amorphous InGaZnO4, Ga atom (with a share of the trapped electrons; neighbours O at 1.86, 1.88 and 1.97 Å; nearest metal Zn at 2.32 Å; 2.62 Å from the defect) at an O vacancy holding one H (charge -1; as H on metal; the missing O was bonded to 1 Ga and 2 Zn; nearest metals Zn at 1.9 Å, Ga at 2.0 Å, Zn at 2.1 Å, Ga at 2.6 Å and Zn at 2.9 Å)
functional: HSE06 ΔSCF on r²SCAN geometries
remark: not checked against measurements; a learned potential made the glass; metals trap two of the electrons, and in HSE06 such forms are almost never as stable as charge +1; includes a lasting rearrangement of the glass; without the cell's charged background, about 0.2 eV higher per unit of positive charge
core-level Ga 2p binding-energy shift (relative to its element's mean in the defect-free film): -0.45 eV

amorphous Ga2O3, Ga atom (with a share of the trapped electrons; neighbours O at 1.87, 1.88 and 1.95 Å; nearest metal Ga at 2.44 Å; 1.71 Å from the defect) at an O vacancy holding one H (charge -1; as H on metal; the missing O was bonded to 3 Ga; nearest metals Ga at 1.5 Å, Ga at 1.7 Å, Ga at 2.2 Å, Ga at 2.9 Å and Ga at 3.4 Å)
functional: r²SCAN ΔSCF
remark: not checked against measurements; a learned potential made the glass; metals trap two of the electrons, and in HSE06 such forms are almost never as stable as charge +1; includes a lasting rearrangement of the glass; without the cell's charged background, about 0.2 eV higher per unit of positive charge
core-level Ga 2p binding-energy shift (relative to its element's mean in the defect-free film): -0.51 eV